Computed values

Pt(NH3)4Cl2·4NH3 in P21/c was studied in r2SCAN+rVV10 shifted to the HSE06 gap, where its E_onset (direct absorption, α = 1/μm) equals 5.88 eV, its theoretical offset of the absorption onset above the band gap equals 0.41 eV, its E_onset (direct absorption, α = 10/μm) equals 6.58 eV, its direct absorption coefficient at 589 nm equals 0.00 per μm and its ideal solar cell efficiency for a 0.5 μm thick absorber with direct absorption only equals 0.0 %.